Computed values

## (101)-oriented alpha-cristobalite SiO2 with 4.9 Q3 Si-OH surface sites per nm², band of the O-H stretch of weakly hydrogen-bonded OH bonded to Si (3 modes per cell) at the reacting site after the step O-SiMe3* + Al2Me6 → O-Al2Me5* + SiMe4 (earlier: SiMe3(NMe2) binds at O-H and loses NMe2 as HNMe2), simulation cell of 1.6 nm²
rev-vdW-DF2 results
remark: the product may have lower forms
mean length of the bonds involved in the stretch: 0.977 angstrom